Simulation summary

formula, symmetry, functional, remark, result, experimental value
rhombohedral Lu2SiCl2, R-3m, r²SCAN+rVV10, -, theoretical density 6.11 g cm⁻³; energy relative to the most stable decomposition products 28 meV/atom; cohesive energy of the solid 5.08 eV/atom, -
cubic Ba2CaLaBi3, P2_13, r2SCAN, -, mean atomic volume 38.9 A^3/atom, -
Na2UO4, Pbam, r2SCAN, -, theoretical density 5.98 g cm⁻³; energy relative to the most stable decomposition products -28 meV/atom; cohesive energy of the solid 5.53 eV/atom, "Na2UO4 (orthorhombic, Fmmm): density 5.51 g/cm³"
Mg3In, P63/mmc, r2SCAN, -, flat-surface solar absorptance 16 %; −Re(ε)/Im(ε) at a wavelength of 300 nm 4.48; optical reflectance for 300 nm light 87 %; visible light transmission (VLT) at 10 nm film thickness 15 %, -
hexagonal ScRu2, P6_3/mmc, r²SCAN+rVV10, -, enthalpy of formation -0.39 eV/atom, -
PbHf2N3, P-3m1, r²SCAN+rVV10, -, enthalpy of formation -1.38 eV/atom, -
Na3YF6, Pc, r2SCAN, -, theoretical Eg 7.52 eV, -
CsCl-type YZn, -, PBE, -, theoretical density 5.58 g cm⁻³; energy relative to the most stable decomposition products -54 meV/atom; cohesive energy of the solid 3.01 eV/atom; density of states at the Fermi level 1.32 per eV per atom, -
orthorhombic Pb2InNbO6, Imm2, r2SCAN, -, electron effective mass m* 0.42 m_e, -
rhombohedral LiHgAs2O6, R-3, DD-r²SCANH with spin-orbit coupling, -, theoretical Eg 4.67 eV, -
rhombohedral Ba2AsI, R-3m, r²SCAN+rVV10, -, mean atomic volume 41.2 A^3/atom, -
LiCu5Be(BF4)F12, P1, r²SCAN+rVV10, the magnetic order is undecided, total magnetic moment per atom 0.04 μ_B/atom, -
cubic KPo2, Fd-3m, r2SCAN, -, theoretical density 6.47 g cm⁻³; energy relative to the most stable decomposition products 170 meV/atom; cohesive energy of the solid 2.21 eV/atom; density of states at the Fermi level 0.40 per eV per atom, -
SrICl, Pnma, r2SCAN, -, theoretical density 4.41 g cm⁻³; energy relative to the most stable decomposition products -12 meV/atom; cohesive energy of the solid 3.87 eV/atom, SrICl (phase not stated): density 4.1 g/cm³ (Eu2+-doped)
CsLiMoO4, R3, r²SCAN+U, -, theoretical density 3.59 g cm⁻³; energy relative to the most stable decomposition products 36 meV/atom, -
tetragonal Na2TlAlS4, I-4, HSE06, -, mean atomic volume 25.3 A^3/atom, -